Computed values

(benzene)(1,3-cyclohexadiene)ruthenium adsorbed on amorphous Ta2O5 surface bearing 4.7 OH groups per nm² (lateral cell area: 1.27 nm²) was studied in r²SCAN+rVV10 (remark: one patch of a glass that a learned potential made; the slab has a lower form), where its dipole moment change per cell upon adsorption (positive end outward = positive) equals 0.03 e Å, its adsorption-energy ZPE correction equals 0.05 eV and its entropy of adsorption in the harmonic approximation at 250 °C and 1 bar equals -195 J/(mol K).